## SiH3Cl adsorbed on a bare anatase TiO2(101) slab, coverage 0.86 per nm², intact
r2SCAN+rVV10 results
remark: at best metastable, as a reacted form is lower in r2SCAN+rVV10
shortest bond length between an Cl atom of the adsorbate and an Ti atom of the surface: 2.85 Å
largest Δr(Si–Cl) upon adsorption: 0.028 Å
largest Δr(Si–H) upon adsorption: -0.005 Å

## Ti2N in P42/mnm, dissolved Pt, rich limits set by the pure elements or spontaneous vacancies, ignoring other compounds
RPBE on r2SCAN geometries results
remark: not checked against measurements
Ti-rich equilibrium activation enthalpy of interstitial diffusion, with its most stable site as the zero of energy: 1.79 eV
N-rich equilibrium activation enthalpy of interstitial diffusion, with its most stable site as the zero of energy: 3.22 eV

## isolated neutral Cd–Ta atom pair, lowest electronic state found, spin-unrestricted
scalar-relativistic r2SCAN results
N↑ − N↓ at 0.45 Å separation: 3
N↑ − N↓ at 0.5 Å separation: 3
N↑ − N↓ at 0.6 Å separation: 5
N↑ − N↓ at 0.7 Å separation: 3
N↑ − N↓ at 0.8 Å separation: 3
N↑ − N↓ at 0.9 Å separation: 5

## Co adatom on free-standing monovacancy graphene (one C atom missing)
HSE06+rVV10 on r2SCAN+rVV10 geometries results
remark: the same calculation in r2SCAN+rVV10 missed its lab check
depth of the deepest binding site below the free-atom energy (positive if bound): 6.16 eV
energy of the transition state for crossing the sheet, with the free atom as zero: -3.08 eV
energy at the most stable site relative to an adatom on the pristine sheet: -5.89 eV
saddle-point energy for permeation through the sheet, relative to an adatom on the pristine sheet: -2.81 eV

## N on O's site in amorphous In-Ga-Zn oxide (In:Ga:Zn = 1:1:2), at an O site originally bonded to Ga at 1.83 Å, Zn at 1.95 Å, Zn at 1.97 Å, Zn at 2.05 Å, Fermi level at the conduction band minimum, against ½N2 and ½O2
r2SCAN meta-GGA results
remark: a learned potential made the glass; not checked against measurements, and a related check on crystals missed; one site in one model
E_form, charge state -1: 3.92 eV

## diamond-cubic Ge in Fd-3m, Be on Ge's site, charge -2
HSE06 hybrid DFT results
remark: from a small supercell, whose images affect the defect strongly
d(Be–Ge) for the 4 closest Ge atoms: 2.25 Å
stretching force constant between beryllium and each of its 4 nearest germanium atoms: 5.4 eV/Å²

## monoclinic ZrO2 in P21/c, In on Zr's site, net spin 2 μB at charge +1 and 1 μB at charge 0
HISS results
remark: the same atoms are lower as another defect; the host also self-traps holes; such values missed their lab check
vertical photoionization energy for hole emission from charge state +1: 2.34 eV

## L21 Ni2TiIn, r2SCAN structure
r2SCAN + spin-orbit coupling results
remark: the lattice has imaginary phonons at 295 K in one or more functionals
G/A (ballistic) across (001): 0.656 ×10¹⁵ S/m²
G/A (ballistic) across (110): 0.725 ×10¹⁵ S/m²
G/A (ballistic) across (111): 0.774 ×10¹⁵ S/m²

## RuAl (ruthenium aluminide) in Pm-3m, No. 221, (2 2 -1) face, unreconstructed, vicinal to (110), second lowest-energy edge termination in PBEsol at midway chemical potentials, whose least coordinated atom is Ru with 7 neighbours, with 0.5 fewer Al atoms per period than the crystal and its terraces would have
r2SCAN+rVV10 on rescaled PBEsol geometries results
remark: not checked against measurements; run without spin, though a magnetic state lies lower
WF: 4.83 eV

## CH3N(CH3)CH2C(CH3)(O)O(ads) → CH3N(CH3)CHC(CH3)(O)O(ads) + H(ads) on the Cu(111) surface
optB88-vdW//rev-vdW-DF2 results
remark: the same calculation in rev-vdW-DF2 missed its lab check
intrinsic activation energy of the surface step, from the adsorbed reactant: 1.01 eV

## amorphous InGaZnO4, O atom (neighbours Ga at 1.82 Å (which has 4 O), Ga at 1.86 Å (4 O), In at 2.23 Å (6 O); 2.54 Å from the defect) at an O vacancy holding one H (charge +1; as H on metal; the missing O was bonded to 1 In, 1 Ga and 2 Zn; nearest metals Ga at 2.0 Å, Zn at 2.2 Å, Zn at 2.4 Å, In at 3.0 Å and Ga at 3.1 Å)
r2SCAN meta-GGA results
remark: not checked against measurements; a learned potential made the glass; without the cell's charged background, about 0.2 eV higher per unit of positive charge; with the core hole its sign may differ
initial-state ΔBE(O 1s) vs. the O mean in the defect-free film: 0.38 eV
initial-state contribution to the O 1s binding energy shift, referenced to the same atom with no defect present: 0.66 eV

## La in place of Hf at the head-to-tail 90° domain wall on (011) in polar orthorhombic (Pca21) HfO2, a twin that exchanges b and c, by the operation (a,c,b), charge -1, defect at (0, 0, 0) of the non-polar parent's cell, one defect per 74 Å² of wall
r2SCAN+rVV10 results
remark: not checked against measurements; the periodic cell distorts the wall's potential step; uncorrected for its images' field, which can attract the wall
abs(ΔE) between the two domains: 0.000 eV

## SiC (silicon carbide) in P6_3mc, No. 186, F substituting for C at the 30° C-core basal Shockley partial, 4H polytype, Burgers vector 1/3⟨1-100⟩, line along ⟨11-20⟩, glide plane (0001), core structure: glide set, with its core atoms paired along the line, one defect per 12.3 Å of line
r2SCAN meta-GGA results
remark: this method missed its lab check in Si
defect–dislocation interaction energy, attraction counted as positive, Fermi energy 0.44 eV above the valence band edge: 3.13 eV
defect–dislocation interaction energy, attraction counted as positive, Fermi energy 1.85 eV above the valence band edge: 4.30 eV

## transfer of one fluorine atom from adsorbed Al(CH3CH(CH2)CH3)F2 to the Al/Ni-terminated NiAl(110) surface leaving adsorbed Al(CH3CH(CH2)CH3)F
RPBE//rev-vdW-DF2 results
remark: this method puts whole depositions too far uphill
ΔEr (each adsorbed species calculated separately): 0.63 eV

## the gas-phase reaction Sb(NMe2)2 → Sb(NMe2) + NMe2
a collision-limit estimate on CCSD(T)//PBE0-D3(BJ) results
remark: not checked against measurements; a ground state's spin is unsure
log₁₀ of the upper-bound high-pressure-limit rate coefficient in s⁻¹ at 200 °C: -3.2
log₁₀ of the upper-bound high-pressure-limit rate coefficient in s⁻¹ at 300 °C: 0.7
log₁₀ of the upper-bound high-pressure-limit rate coefficient in s⁻¹ at 400 °C: 3.5

## gas-phase reaction NbF3 → NbF2 + F
r2SCAN+rVV10//PBE0-D3(BJ) results
remark: not checked against measurements; a ground state's spin is unsure
enthalpy of reaction at 298 K: 560.8 kJ/mol

## gas-phase ion-pair formation e⁻ + Si(nPr)Cl → SiCl⁻ + nPr⁺ (rearranged) + e⁻
r2SCAN-D4//ωB97X-D3(BJ) results
remark: not checked against measurements
thermochemical onset at 0 K: 8.58 eV

## Li-substituted wurtzite Zn0.67Mg0.33O, 4.17% on cation sites, with 2.08% of O sites vacant to compensate, stress-free, one quasi-random Zn30Mg16Li2O47 cell
DFT-LDA results
remark: not checked against measurements
thickness-mode electromechanical coupling coefficient kt²: 13.8 %

## m-hafnium oxide, As_O, charge +2, spin 1/2, on the O site with 3 Hf at a mean 2.08 Å, about C1 symmetry, nucleus: O with 3 Hf at 2.03 to 2.14 Å, 2.67 Å from the atom with the most spin
r2SCAN on HSE06 geometries results
remark: this charge is never the stable one
e²qQ/h for ¹⁷O: -0.74 MHz
spin-up minus spin-down electron count in the atom's Voronoi cell: 0.043 electrons

## B4 zinc oxide, Li_Zn–V_Zn pair, charge -2, spin 1/2, about C1 symmetry, nucleus: Zn with 4 O at 1.94 to 1.99 Å, 3.48 Å from the atom with the most spin
PBEsol on HSE06 geometries results
remark: the isotropic part lacks core polarization
isotropic part of the zinc-67 hyperfine coupling: -2.40 MHz
axial component (A∥ − A_iso)/2 of the ⁶⁷Zn hyperfine tensor: 0.03 MHz

## In-Ga-Zn oxide (amorphous, 3:2:1 metal atomic ratio), O atom (bonded to 3 In and 1 Zn; 2.99 Å from the defect) at an O vacancy (charge 0; the missing O was bonded to 2 In and 1 Ga; nearest metals In at 1.7 Å, In at 1.8 Å, Ga at 2.4 Å, In at 3.0 Å and Ga at 3.4 Å)
r2SCAN meta-GGA results
remark: not checked against measurements; a learned potential made the glass; with the core hole its sign may differ
initial-state ΔBE(O 1s) vs. the O mean in the defect-free film: 0.03 eV
initial-state contribution to the O 1s binding energy shift, referenced to the same atom with no defect present: 0.11 eV

## wurtzite AlN alloyed with La at 16.7% of the cation sites, (0001) film at -2% biaxial strain, one quasi-random Al40La8N48 cell, uniform polarization reversal through the layered hexagonal structure
r2SCAN+rVV10 results
volume per cation site at the transition state: 24.29 Å³
saddle-point c/a ratio: 1.744
computed band-gap energy (at the transition state): 1.98 eV

## chlorine substituting for oxygen in amorphous indium gallium oxide with In:Ga = 1:5, at an O site originally bonded to Ga at 1.87 Å, Ga at 1.91 Å, Ga at 1.92 Å
HSE06 (relaxed in HSE06) results
remark: a learned potential made the glass; not checked against measurements; one site in one model
(+/-) thermodynamic transition level below the conduction band edge: -0.89 eV

## gaseous BMe3(C2H4)
PBE0-D3(BJ) results
dipole moment of the molecule, μ: 0.12 D
HOMO energy, E_HOMO: -7.98 eV
computed HOMO–LUMO gap: 7.76 eV
zero-point vibrational energy: 432.6 kJ/mol
S°_298: 438 J/(mol K)
harmonic wavenumber of the most intense infrared absorption: 1326 cm⁻¹